According to r2SCAN+rVV10, Cl4 Li2 Mg1 [I-42m] has a ρ of 1.86 g cm⁻³, a decomposition energy (negative if stable) of 70 meV/atom and a crystal binding energy relative to isolated atoms of 3.57 eV/atom.
At the DFT (r2SCAN) level, Co2 Ni1 Ta1 [Ama2] shows a ρ of 12.39 g cm⁻³, a crystal binding energy relative to isolated atoms of 5.70 eV/atom and a DOS at E_F of 0.502 per eV per atom.